Calculated properties

Sc₂B₂O (space group Amm2, #38) | r2SCAN | first-step mass gain due to Mg uptake: 4.8 %
Sc₃ZrO (space group P4/mmm, #123) | r2SCAN | first-step mass gain due to Mg uptake: 9.5 %
ThNi₂RuBe₂ (space group Cmmm, #65) | r2SCAN | first-step mass gain due to Mg uptake: 5.2 %
TmNi₂RuBe₂ (space group Cmmm, #65) | r2SCAN | first-step mass gain due to Mg uptake: 2.2 %
Y₃Ga₂Te₂ (space group P6̄m2, #187) | r²SCAN+rVV10 | first-step mass gain due to Mg uptake: 13.8 %
Sr₉In₃O₂ (space group P3̄m1, #164) | r2SCAN | first-step mass gain due to Mg uptake: 1.9 %
Hf₃ZnN (space group Pm3̄m, #221) | r2SCAN | first-step mass gain due to Mg uptake: 59.3 %
Ba₃ThN₂Br (space group R3m, #160) | r²SCAN+rVV10 | first-step mass gain due to Mg uptake: 9.7 %
Ba₄PdN₂Br (space group R3̄m, #166) | r²SCAN+rVV10 | first-step mass gain due to Mg uptake: 1.3 %
Zr₂Ti₂Cu₂O (space group I4/mmm, #139) | r2SCAN | first-step mass gain due to Mg uptake: 5.8 %
TmNi₂OsBe₂ (space group Cmmm, #65), species: Mg, start: crystal | LDA | first-step mass gain due to Mg uptake: 4.4 %
Sc₂InO (space group P6₃/mmc, #194) | r2SCAN | first-step mass gain due to Mg uptake: 16.5 %
YZrTe2 (space group P-3m1) | r²SCAN+rVV10 | first-step mass gain due to Mg uptake: 1.7 %
Y6CN2 (space group C2/m) | r²SCAN+rVV10 | first-step mass gain due to Mg uptake: 8.5 %